Calculated properties

- Sr2CdP2 (Cmc2_1): HSE06 calculated direct band gap 1.66 eV
- Fe5B6(101) surface (Cmmm): r2SCAN+rVV10 work function Φ 5.12 eV
- A15 triniobium germanide(211) surface: r2SCAN surface energy per unit area 1.99 J/m^2
- Y2Zn7Al (P-4m2): r2SCAN net spin moment 0.00 μB per atom
- HgCd2Te2S (Cmc2_1): HSE06 calculated direct band gap 1.18 eV, calculated energy gap including spin-orbit interaction 0.99 eV
- ScMg5 (P-62m): r2SCAN calculated density 2.01 g/cm³, atomisation energy per atom 2.08 eV atom⁻¹, density of states at the Fermi level 0.589 per eV per atom
- NiIn15Te8S16 (Cm): HSEsol calculated bandgap 0.98 eV
- SrMg3SiN4(110) surface (I4_1/a): r2SCAN surface energy per unit area 1.55 J/m^2